Simulation summary

| formula | symmetry | system | method | remark | ΔE_sub [eV] |
|---|---|---|---|---|---|
| cobalt distannide (CoSn2) | I4/mcm | point defect Hf_Co, sublattice concentration 1/8 | DFT (LDA) | doubtful: it includes the strain energy of another functional's geometry | 0.3 |
| ordered Ta0.5Nb0.5P | Pc | point defect O_P (next to 1 Nb and 5 Ta), sublattice concentration 1/16 | mBEEF | doubtful: it includes the strain energy of another functional's geometry | -0.2 |
| VWCr2 | P4/mmm | point defect Hf_W, sublattice concentration 1/8 | hybrid DFT (HSE06) | - | 1.5 |
| InSe | Pmmn | Sn substituting for In (6-fold site), 1 in 12 | DFT (r2SCAN) | - | 0.4 |